Simulation summary

Compound & Space group & Case & Functional & Remark & Result \\
\hline
Ni3Si & Pm-3m & r2SCAN structure & PBEsol + Boltzmann transport with a constant mean free path & the same calculation in r2SCAN missed its lab check; the mean Hall coefficient's sign depends on the scattering that is assumed & ordinary weak-field Hall coefficient at 295 K (negative if electron-like) 1.36 ×10⁻¹⁰ m³/C \\
Ti2InC & P63/mmc & r2SCAN structure & LAK + Boltzmann transport with a constant relaxation time & the same calculation in r2SCAN missed its lab check on Hall coefficients for a constant mean free path; the mean Hall coefficient's sign depends on the scattering that is assumed; so anisotropic that a polycrystal's value can lie far from the mean & ordinary weak-field Hall coefficient at 295 K (negative if electron-like) (field along a) -8.74 ×10⁻¹⁰ m³/C; ordinary weak-field Hall coefficient at 295 K (negative if electron-like) (field along c) 0.954 ×10⁻¹⁰ m³/C; ordinary weak-field Hall coefficient at 295 K (negative if electron-like) (averaged over directions) -5.51 ×10⁻¹⁰ m³/C \\
Ag2CaGe2 & I4/mmm & geometry optimized at the r²SCAN level & HSE06 + Boltzmann transport with a constant relaxation time & the same calculation in r2SCAN missed its lab check on Hall coefficients for a constant mean free path; the mean Hall coefficient's sign depends on the scattering that is assumed & ordinary weak-field Hall coefficient at 295 K (negative if electron-like) (field along a) -1.46 ×10⁻¹⁰ m³/C; ordinary weak-field Hall coefficient at 295 K (negative if electron-like) (field along c) -0.421 ×10⁻¹⁰ m³/C; ordinary weak-field Hall coefficient at 295 K (negative if electron-like) (averaged over directions) -1.11 ×10⁻¹⁰ m³/C \\
AlNiHf & P-62m & geometry optimized at the r²SCAN level & r2SCAN + Boltzmann transport with a constant mean free path & this method missed its lab check; so anisotropic that a polycrystal's value can lie far from the mean & ordinary weak-field Hall coefficient at 295 K (negative if electron-like) (field along a) 2.38 ×10⁻¹⁰ m³/C; ordinary weak-field Hall coefficient at 295 K (negative if electron-like) (field along c) 101 ×10⁻¹⁰ m³/C; ordinary weak-field Hall coefficient at 295 K (negative if electron-like) (averaged over directions) 35.4 ×10⁻¹⁰ m³/C \\
Bi2Pd2Ba & P21/m & after r2SCAN structural relaxation, unit cell with b < a < c & r2SCAN+SOC + Boltzmann transport with a constant mean free path & the same calculation in r2SCAN missed its lab check; without dispersion, so weakly bound layers or chains may lie too far apart; so anisotropic that a polycrystal's value can lie far from the mean & ordinary weak-field Hall coefficient at 295 K (negative if electron-like) (averaged over directions) 1.80 ×10⁻¹⁰ m³/C \\
LaPtSn & P-62m & r2SCAN structure & r2SCAN + Boltzmann transport with a constant mean free path & this method missed its lab check; the mean Hall coefficient's sign depends on the scattering that is assumed; so anisotropic that a polycrystal's value can lie far from the mean & ordinary weak-field Hall coefficient at 295 K (negative if electron-like) (field along a) -1.28 ×10⁻¹⁰ m³/C; ordinary weak-field Hall coefficient at 295 K (negative if electron-like) (field along c) -25.9 ×10⁻¹⁰ m³/C; ordinary weak-field Hall coefficient at 295 K (negative if electron-like) (averaged over directions) -9.50 ×10⁻¹⁰ m³/C \\
Pb2P3O10 & Cm & after r2SCAN structural relaxation, unit cell with c < a < b & PBEsol + Boltzmann transport with a constant mean free path & the same calculation in r2SCAN missed its lab check; a component's sign depends on the scattering that is assumed; so anisotropic that a polycrystal's value can lie far from the mean & ordinary weak-field Hall coefficient at 295 K (negative if electron-like) (averaged over directions) 4.95 ×10⁻¹⁰ m³/C \\
Al2NiLu & Cmcm & r2SCAN-optimized geometry with lattice parameters a < c < b & r2SCAN+SOC + Boltzmann transport with a constant mean free path & the same calculation in r2SCAN missed its lab check; a component's sign depends on the scattering that is assumed; so anisotropic that a polycrystal's value can lie far from the mean & ordinary weak-field Hall coefficient at 295 K (negative if electron-like) (field along a) 1.26 ×10⁻¹⁰ m³/C; ordinary weak-field Hall coefficient at 295 K (negative if electron-like) (field along b) 4.41 ×10⁻¹⁰ m³/C; ordinary weak-field Hall coefficient at 295 K (negative if electron-like) (field along c) 2.54 ×10⁻¹⁰ m³/C; ordinary weak-field Hall coefficient at 295 K (negative if electron-like) (averaged over directions) 2.74 ×10⁻¹⁰ m³/C \\
In2PdLa & Cmcm & r2SCAN-optimized geometry with lattice parameters a < c < b & r2SCAN+SOC + Boltzmann transport with a constant relaxation time & the same calculation in r2SCAN missed its lab check on Hall coefficients for a constant mean free path; a component's sign depends on the scattering that is assumed & ordinary weak-field Hall coefficient at 295 K (negative if electron-like) (field along a) 0.982 ×10⁻¹⁰ m³/C; ordinary weak-field Hall coefficient at 295 K (negative if electron-like) (field along b) -2.02 ×10⁻¹⁰ m³/C; ordinary weak-field Hall coefficient at 295 K (negative if electron-like) (field along c) 3.63 ×10⁻¹⁰ m³/C; ordinary weak-field Hall coefficient at 295 K (negative if electron-like) (averaged over directions) 0.866 ×10⁻¹⁰ m³/C \\
MgSr & Pm-3m & - & PBEsol + Boltzmann transport with electron-phonon scattering & the same calculation in r2SCAN missed its lab check on Hall coefficients for a constant mean free path & ordinary weak-field Hall coefficient at 295 K (negative if electron-like) 3.03 ×10⁻¹⁰ m³/C; phonon-limited Hall mobility at 295 K 14 cm²/(V s) \\
Al5La4Br2 & Cmmm & after r2SCAN structural relaxation, unit cell with c < a < b & PBEsol + Boltzmann transport with a constant relaxation time & the same calculation in r2SCAN missed its lab check on Hall coefficients for a constant mean free path; so anisotropic that a polycrystal's value can lie far from the mean & ordinary weak-field Hall coefficient at 295 K (negative if electron-like) (field along a) -12.1 ×10⁻¹⁰ m³/C; ordinary weak-field Hall coefficient at 295 K (negative if electron-like) (field along b) -9.49 ×10⁻¹⁰ m³/C; ordinary weak-field Hall coefficient at 295 K (negative if electron-like) (field along c) -3.44 ×10⁻¹⁰ m³/C; ordinary weak-field Hall coefficient at 295 K (negative if electron-like) (averaged over directions) -8.34 ×10⁻¹⁰ m³/C \\
Tl3Lu & Pm-3m & - & r2SCAN + Boltzmann transport with electron-phonon scattering & this method missed its lab check on Hall coefficients for a constant mean free path & ordinary weak-field Hall coefficient at 295 K (negative if electron-like) -2.31 ×10⁻¹⁰ m³/C; phonon-limited Hall mobility at 295 K 13 cm²/(V s) \\
PbSr2Ge2 & Cmmm & r2SCAN-optimized geometry with lattice parameters a < c < b & PBEsol + Boltzmann transport with a constant mean free path & the same calculation in r2SCAN missed its lab check; a component's sign depends on the scattering that is assumed & ordinary weak-field Hall coefficient at 295 K (negative if electron-like) (field along a) 2.38 ×10⁻¹⁰ m³/C; ordinary weak-field Hall coefficient at 295 K (negative if electron-like) (field along b) 0.007 ×10⁻¹⁰ m³/C; ordinary weak-field Hall coefficient at 295 K (negative if electron-like) (field along c) 4.79 ×10⁻¹⁰ m³/C; ordinary weak-field Hall coefficient at 295 K (negative if electron-like) (averaged over directions) 2.40 ×10⁻¹⁰ m³/C \\
zirconium carbosulfide MAX phase & - & geometry optimized at the r²SCAN level & r2SCAN + Boltzmann transport with a constant relaxation time & this method missed its lab check on Hall coefficients for a constant mean free path; so anisotropic that a polycrystal's value can lie far from the mean & ordinary weak-field Hall coefficient at 295 K (negative if electron-like) (field along a) -22.3 ×10⁻¹⁰ m³/C; ordinary weak-field Hall coefficient at 295 K (negative if electron-like) (field along c) -9.39 ×10⁻¹⁰ m³/C; ordinary weak-field Hall coefficient at 295 K (negative if electron-like) (averaged over directions) -18.0 ×10⁻¹⁰ m³/C \\
Pt5TlAs & P4/mmm & r2SCAN structure & r2SCAN+SOC + Boltzmann transport with a constant mean free path & the same calculation in r2SCAN missed its lab check; a component's sign depends on the scattering that is assumed & ordinary weak-field Hall coefficient at 295 K (negative if electron-like) (field along a) -4.52 ×10⁻¹⁰ m³/C; ordinary weak-field Hall coefficient at 295 K (negative if electron-like) (field along c) 11.8 ×10⁻¹⁰ m³/C; ordinary weak-field Hall coefficient at 295 K (negative if electron-like) (averaged over directions) 0.912 ×10⁻¹⁰ m³/C \\
tin monophosphide (SnP) & I4mm & geometry optimized at the r²SCAN level & HSE06 + Boltzmann transport with a constant relaxation time & the same calculation in r2SCAN missed its lab check on Hall coefficients for a constant mean free path; so anisotropic that a polycrystal's value can lie far from the mean & ordinary weak-field Hall coefficient at 295 K (negative if electron-like) (field along a) -3.24 ×10⁻¹⁰ m³/C; ordinary weak-field Hall coefficient at 295 K (negative if electron-like) (field along c) -2.21 ×10⁻¹⁰ m³/C; ordinary weak-field Hall coefficient at 295 K (negative if electron-like) (averaged over directions) -2.90 ×10⁻¹⁰ m³/C \\